cubic indium(III) phosphide (InP) (space group F-43m), substitutional Ga on the In site at the In-core 90° Shockley partial, Burgers vector 1/6⟨112⟩, line along ⟨110⟩, glide plane (111), core structure: glide set, with the double-period reconstruction, one defect per 16.7 Å of line; r²SCAN; shortest bond length of Ga at the dislocation core in the 0 charge state 2.36 Å; net atomic charge of Ga at the dislocation core from Löwdin population analysis, charge state 0 0.14 e; separation between the most favourable binding site and the centre of the dislocation core in charge state 0 4.8 Å; percentage excess in Voronoi volume, in the pristine core, at its preferred site in charge state 0 -4.1 %